Computed values

We ran B2GP-PLYP-D3(BJ)//ωB97X-D3(BJ) on the gas-phase dissociation GaMe2(NEtMe) → GaMe2 + NEtMe (remark: not checked against measurements) and found that its bond dissociation energy at 0 K is 3.46 eV.
When Cl atom loss from gaseous InCl<sub>2</sub>Br to form InClBr is calculated with ωB97M-V//ωB97X-D3(BJ) (remark: not checked against measurements), the bond dissociation energy at 0 K is 3.68 eV.
When the gas-phase dissociation ZnMe(dmae) → Zn(dmae) + CH3 (dmae: 2-dimethylaminoethoxo) is calculated with ωB97M-V//ωB97X-D3(BJ) (remark: not checked against measurements), the bond dissociation energy at 0 K is 3.23 eV.
When the gas-phase dissociation Ge(O)Me → GeO + CH3 is calculated with ωB97M-V//ωB97X-D3(BJ) (remark: not checked against measurements), the bond dissociation energy at 0 K is 0.52 eV.
We ran B2GP-PLYP-D3(BJ)//ωB97X-D3(BJ) on the removal of CO from gaseous AgCl(CO) to leave AgCl (remark: not checked against measurements) and found that its bond dissociation energy at 0 K is 1.17 eV.
When the gas-phase dissociation CH2(SiMe3)2 → (CH3)2SiCH2Si(CH3)3 + CH3 (parent molecule: bis(trimethylsilyl)methane) is calculated with CCSD(T)//ωB97X-D3(BJ) (remark: not checked against measurements), the bond dissociation energy at 0 K is 3.92 eV.
When the removal of OH from gaseous GeH<sub>3</sub>(OH) to leave GeH<sub>3</sub> is calculated with r²SCAN-D4//ωB97X-D3(BJ) (remark: not checked against measurements), the bond dissociation energy at 0 K is 4.06 eV.
We ran r²SCAN-D4//ωB97X-D3(BJ) on Br atom loss from gaseous AlBr<sub>2</sub> to form AlBr (remark: not checked against measurements) and found that its bond dissociation energy at 0 K is 2.71 eV.
We ran ωB97M-V//ωB97X-D3(BJ) on the gas-phase dissociation Mo(NtBu)(NH2) → Mo(NH2) + NtBu (remark: not checked against measurements; a structure keeps a stray imaginary mode) and found that its bond dissociation energy at 0 K is 4.55 eV.
We ran B2GP-PLYP-D3(BJ)//ωB97X-D3(BJ) on the gas-phase dissociation AlI → Al + I (remark: not checked against measurements) and found that its bond dissociation energy at 0 K is 3.70 eV.
When the gas-phase dissociation SnMeI2 → SnMeI + I is calculated with CCSD(T)//ωB97X-D3(BJ) (remark: not checked against measurements), the bond dissociation energy at 0 K is 1.34 eV.
We ran r²SCAN-D4//ωB97X-D3(BJ) on the gas-phase dissociation HCOOH → HOCO + H (parent molecule: formic acid) (remark: not checked against measurements) and found that its bond dissociation energy at 0 K is 4.07 eV.